DFT results

We ran r2SCAN meta-GGA on Ni substituting for Ga at an undissociated screw dislocation in gallium(III) arsenide (space group #216) (Burgers vector 1/2⟨110⟩, line along ⟨110⟩, core structure: glide set, reconstructed with a double period, one defect per 16.0 Å of line) and found that its shortest interatomic distance to Ni at the core in charge state -1 is 2.35 Å, its Loewdin partial charge of the nickel atom at the dislocation core, for overall defect charge -1 is 0.75 e, its Hirshfeld magnetic moment of Ni at the dislocation core in charge state -1 is 1.16 μB, its distance of the lowest-energy site from the dislocation core centre, charge state -1 is 2.7 Å and its excess Voronoi volume of its most stable site in the clean dislocation core, for charge state -1 is 5.6 %. When Ni_In substitutional defect at a 90° Shockley partial with P core in indium(III) phosphide (space group #216) (Burgers vector 1/6⟨112⟩, line along ⟨110⟩, glide plane (111), core structure: glide set, with the double-period reconstruction, one defect per 16.7 Å of line) is calculated with r2SCAN meta-GGA, the shortest interatomic distance to Ni at the core in charge state -1 is 2.26 Å, the Loewdin partial charge of the nickel atom at the dislocation core, for overall defect charge -1 is 0.80 e, the Hirshfeld magnetic moment of Ni at the dislocation core in charge state -1 is 1.19 μB, the distance of the lowest-energy site from the dislocation core centre, charge state -1 is 2.5 Å and the excess Voronoi volume of its most stable site in the clean dislocation core, for charge state -1 is -0.1 %. We ran r2SCAN meta-GGA on Ni interstitial at the P-core Lomer dislocation in gallium(III) phosphide (space group #216) (Burgers vector 1/2⟨110⟩, line along ⟨110⟩, glide plane (001), core structure: 5/7 ring, one defect per 15.4 Å of line) (remark: the crystal between the cell's cores is strongly sheared) and found that its nearest-neighbor distance of Ni in bulk, q = 0 is 2.26 Å, its Löwdin atomic charge on Ni in the bulk (q = 0) is 0.52 e and its ΔV_rel (bulk, q = 0) is 6.0 Å3. When Ni interstitial in a-Al2SiO5 (defect charge 0, energetically preferred site of each cell, arithmetic mean over cells) is calculated with r2SCAN meta-GGA (remark: this method missed its lab check; a learned potential made the glass), the shortest Ni–X distance (X = any atom) is 1.85 Å. When Ni interstitial in a-MgSiO3 (defect charge -1, energetically preferred site of each cell, arithmetic mean over cells) is calculated with r2SCAN meta-GGA (remark: this method missed its lab check; a learned potential made the glass), the shortest Ni–X distance (X = any atom) is 1.98 Å.